DFT results

a-InGaZnO4 (low density, 5.53 g/cc), 19 O atoms (those within 4 Å of the defect) at an O vacancy holding one H (charge +1; as H on metal; the missing O was bonded to 3 Ga and 1 Zn; nearest metals Ga at 2.1 Å, Zn at 2.2 Å, Ga at 2.4 Å, Ga at 2.5 Å and Ga at 3.1 Å) | r²SCAN (remark: not checked against measurements; a learned potential made the glass; the structure isn't a minimum in HSE06; without the cell's charged background, about 0.2 eV higher per unit of positive charge) | average initial-state O 1s core-level binding energy shift relative to the same atoms in the defect-free structure: 0.27 eV